We ran HSE06 ΔSCF on r2SCAN+rVV10 geometries on a surface O atom (bonded to Zn, and to Si of the adsorbate; 0.6 Å above the adsorbate-free surface's top heavy atom) beside the adsorbed product of the step SiCl3* → SiCl2* + Cl* (earlier: Si2Cl6 dissociates at its bond to SiCl3; SiCl3 = trichlorosilyl) on unfunctionalized (10-10) face of ZnO in the wurtzite structure (coverage 0.75 per nm²) (remark: its lab check passed, but had no case like this; the product may have lower forms) and found that its O 1s core-level binding energy (CLBE, from the surface's pre-adsorption vacuum level, aligned to one measured peak) is 535.90 eV and its O 1s binding energy shift relative to the substrate peak is 0.53 eV.

We ran PBEsol ΔSCF on r2SCAN+rVV10 geometries on an O atom (in C4H12NO3Si; bonded to H and O; accepting an H bond from O, donating an H bond to O) of the adsorbed product of the step O-SiH2(NHtBu)* + O3 → O-SiH(NHtBu)(OOOH)* (earlier: SiH2(NHtBu)2 binds at O-H and loses NHtBu as tBuNH2) on α-cristobalite SiO2(101) with 4.9 Q³ silanols/nm² (coverage 0.61 per nm²) (remark: its lab check passed, but had no case like this; the product may have lower forms; less sure, as electrons probably drifted into a level that the hole pulls down) and found that its O 1s core-level binding energy (CLBE, from the surface's pre-adsorption vacuum level, aligned to one measured peak) is 539.43 eV and its O 1s binding energy shift relative to the substrate peak is 1.48 eV.

When a surface O atom (bonded to H and 2 Al, and to In of the adsorbate; donating 2 H bonds to O; level with the adsorbate-free surface's top heavy atom; one of 3 alike) beside intact adsorbed InI3 on hydroxylated α-Al2O3(0001), with 15.3 bridging OH per nm² (coverage 0.73 per nm²) is calculated with PBEsol ΔSCF on r2SCAN+rVV10 geometries (remark: its lab check passed, but had no case like this), the O 1s core-level binding energy (CLBE, from the surface's pre-adsorption vacuum level, aligned to one measured peak) is 535.77 eV and the O 1s binding energy shift relative to the substrate peak is 1.43 eV.

We ran HSE06 ΔSCF on r2SCAN+rVV10 geometries on a surface O atom (bonded to 2 Hf, and to W of the adsorbate; 0.2 Å below the adsorbate-free surface's top heavy atom) beside reacted WF6 (split into F5H2NW (with NH2 from the slab, on Hf and O) and F (on Hf)) on aminated monoclinic HfO2(001) slab with 3.8 NH2 and 3.8 OH per nm², both in bridge sites (coverage 0.95 per nm²) (remark: its lab check passed, but had no case like this; the surface is metastable, as it has a lower form; other products may be lower) and found that its O 1s core-level binding energy (CLBE, from the surface's pre-adsorption vacuum level, aligned to one measured peak) is 535.20 eV and its O 1s binding energy shift relative to the substrate peak is 0.50 eV.

We ran r2SCAN ΔSCF on r2SCAN+rVV10 geometries on a surface O atom (bonded to 3 Zr, and to Hf of the adsorbate; 1.0 Å below the adsorbate-free surface's top heavy atom) beside intact adsorbed Hf(OMe)4 on surface-hydroxylated m-ZrO2(-111) (4.5 OH_br/nm²) (coverage 0.75 per nm²) (remark: its lab check passed, but had no case like this; a bond of the surface opens) and found that its O 1s core-level binding energy (CLBE, from the surface's pre-adsorption vacuum level, aligned to one measured peak) is 534.78 eV, its O 1s binding energy shift relative to the substrate peak is 0.12 eV, its initial-state term of ΔEB(O 1s) relative to the substrate line is 0.02 eV and its final-state contribution to the O 1s core-level shift relative to the substrate peak is 0.10 eV.

When an O atom (in CH3O; bonded to C, and to Ti of the surface) of the adsorbed product of the step MeOH → OMe* + H* (MeOH dissociates at a bond to H) on bare rutile TiO2(110) (coverage 0.87 per nm²) is calculated with r2SCAN ΔSCF on r2SCAN+rVV10 geometries (remark: the product may have lower forms), the O 1s core-level binding energy (CLBE, from the surface's pre-adsorption vacuum level, aligned to one measured peak) is 537.01 eV, the O 1s binding energy shift relative to the substrate peak is 0.95 eV, the initial-state term of ΔEB(O 1s) relative to the substrate line is 0.18 eV and the final-state contribution to the O 1s core-level shift relative to the substrate peak is 0.77 eV.

When an O atom (bonded to 2 O) of intact adsorbed O3 on bare cubic TaN(100), distorted (coverage 0.65 per nm²) is calculated with RPBE ΔSCF on r2SCAN+rVV10 geometries (remark: its lab check passed, but had no case like this; the thin slab distorts; the surface is metastable, as it has a lower form; the slab is probably too thin, so it may be 0.4 eV off; at best metastable, as a reacted form is lower), the O 1s core-level binding energy relative to EF (calibrated against one experimental peak) is 532.40 eV.

When an O atom (in C6H5CoO; bonded to C, and to Cu of the surface) of the adsorbed product of the step CoCp(CO)2 → Co(C5H5)(CO)* + CO* on clean Cu(100) surface (coverage 0.99 per nm²) is calculated with r2SCAN ΔSCF on r2SCAN+rVV10 geometries (remark: its lab check passed, but had no case like this; the product may have lower forms), the O 1s core-level binding energy relative to EF (calibrated against one experimental peak) is 531.45 eV.

We ran HSE06 ΔSCF on r2SCAN+rVV10 geometries on a surface O atom (bonded to H and Ga, and to Ga of the adsorbate; 0.3 Å below the adsorbate-free surface's top heavy atom) beside the adsorbed product of the step O-H* + GaEt3 → O-GaEt2* + C2H6 on hydroxyl-terminated beta-Ga2O3 (010) surface carrying 5.8 OH/nm² at terminal sites and 5.8 OH/nm² at bridging sites (coverage 0.73 per nm²) (remark: its lab check passed, but had no case like this; the product may have lower forms) and found that its O 1s core-level binding energy (CLBE, from the surface's pre-adsorption vacuum level, aligned to one measured peak) is 537.42 eV and its O 1s binding energy shift relative to the substrate peak is 1.66 eV.

When a surface O atom (bonded to 3 La, and to Mo of the adsorbate; 0.8 Å below the adsorbate-free surface's top heavy atom) beside intact adsorbed MoO2Cl2 on hydroxylated hexagonal La2O3(0001) (10.0 OH/nm²) (coverage 0.83 per nm²) is calculated with HSE06 ΔSCF on r2SCAN+rVV10 geometries (remark: its lab check passed, but had no case like this; one of several forms of this termination; the surface is metastable, as it has a lower form; partly dissociated, with a bond stretched by over 18%; a bond of the surface opens; a little less sure, as it converged slowly), the O 1s core-level binding energy (CLBE, from the surface's pre-adsorption vacuum level, aligned to one measured peak) is 533.89 eV.

We ran HSE06 ΔSCF on r2SCAN+rVV10 geometries on a surface O atom (bonded to 2 Cu, and to Si of the adsorbate; 0.1 Å above the adsorbate-free surface's top heavy atom) beside reacted Si2H6 (split into SiH3 (on Cu and O) and SiH3 (on Cu)) on bare Cu2O(111) (coverage 0.81 per nm²) (remark: its lab check passed, but had no case like this; another termination may be more stable; the surface is metastable, as it has a lower form; includes a rearrangement of the slab; other products may be lower) and found that its O 1s core-level binding energy (CLBE, from the surface's pre-adsorption vacuum level, aligned to one measured peak) is 536.31 eV and its O 1s binding energy shift relative to the substrate peak is 0.64 eV.

When an O atom (bonded to 1 W at 2.03 Å and 2 Zr at 2.12 to 2.15 Å; 3.1 Å from the defect's centre; 2.2 Å into the orthorhombic Hf0.5Zr0.5O2 from the electrode's outer plane that the polarization points towards) at N on O's site (in the electrode's outer plane that the polarization points towards) in a stack of orthorhombic Hf0.5Zr0.5O2 capacitor with W(001) electrodes and 6.0 excess oxygen atoms per nm² is calculated with LAK ΔSCF on r2SCAN geometries (remark: atoms' shifts narrowly missed their lab check; one small model of the interface; the stack has a lower, rebuilt form; includes a wider rearrangement of the stack; atoms move off their sites; the oxide's binding energies are probably too high), the O 1s BE (vs. EF, calibrated to one measured line) is 530.60 eV.